First-principles data

r2SCAN with HSE06 band edges predicts that Se on Sb's site in TaRuSb in F-43m (in the growth that favours it most) (remark: further charges may be stable) has a formation energy in the +1 charge state with the Fermi level at the valence band maximum of 0.54 eV and a formation energy in the 0 charge state with the Fermi level at the valence band maximum of 1.83 eV. r2SCAN with HSE06 band edges predicts that V_Ca in barium calcium carbonate in P2_1/m, #11 (remark: further charges may be stable) has a (-/2-) double acceptor level above the valence band of 2.10 eV and a (-/2-) double acceptor level below the conduction band of 4.63 eV.